compound & space group & system & theory & result \\
\hline
Fe3PtNi2 & Cmmm & shear strain of +3.6% between the [001] and [100] directions & AM05 & magnetic moment per atom 1.61 Bohr magnetons per atom \\
sodium octafluorotantalate (Na3TaF8) & C2/c & biaxially strained by +1% in the (100) plane & PET-OMat-S+D3(BJ) (machine-learned potential) & strain energy 0.544 meV atom⁻¹; mean biaxial stress (tension positive) 0.694 GPa \\